DFT results

## cubic CSi [F-43m, no. 216], substitutional P on the Si site at the C core of the Lomer edge dislocation, Burgers vector 1/2⟨110⟩, line along ⟨110⟩, glide plane (001), core structure: 5/7 ring, one defect per 12.3 Å of line
HSE06 on r²SCAN geometries results
remark: the same calculation in r2SCAN missed its lab check in Si; the crystal between the cell's cores is strongly sheared
dislocation binding energy for a Fermi level 0.34 eV above the valence band maximum, positive if attractive: 0.69 eV
dislocation binding energy for a Fermi level 2.18 eV above the valence band maximum, positive if attractive: 0.69 eV

## cubic Si [Fd-3m, no. 227], Ru_i at the 90° Shockley partial, Burgers vector 1/6⟨112⟩, line along ⟨110⟩, glide plane (111), core structure: glide set, with the double-period reconstruction, one defect per 15.4 Å of line
HSE06 on r²SCAN geometries results
remark: the same calculation in r2SCAN missed its lab check
Eb to the dislocation (q = 0, Eb > 0 attractive): 0.55 eV
Eb to the dislocation (q = +1, Eb > 0 attractive): 0.68 eV
Eb to the dislocation (q = -1, Eb > 0 attractive): 0.85 eV

## hexagonal GaN [P63mc, no. 186], P substituting for N at an undissociated basal screw dislocation, Burgers vector 1/3⟨11-20⟩, line along ⟨11-20⟩, core structure: shuffle set, in the middle of a six-membered ring, one defect per 12.7 Å of line
dielectric-dependent r²SCAN hybrid on r²SCAN geometries results
remark: the same calculation in r2SCAN missed its lab check in Si
Eb to the dislocation (q = 0, Eb > 0 attractive): 1.09 eV